Within r²SCAN+rVV10, a free-standing (100) slab of nonpolar orthorhombic (Pbcn) Hf0.5Zr0.5O2 with 6 cation layers (alternating Hf/Zr planes, NH replacing O at a coverage of 1 per 30 Å² per side, indexed to a 4.9 × 5.7 × 5.2 Å cell) (remark: not checked against measurements; it may have no barrier to the lower form; only metastable) is found to have a mean cation Bader charge in cation layer 1 (counted from the surface, mean of both faces) of 2.55 e, a mean cation Bader charge in cation layer 2 (counted from the surface, mean of both faces) of 2.61 e and a mean cation Bader charge in cation layer 3 (counted from the surface, mean of both faces) of 2.68 e.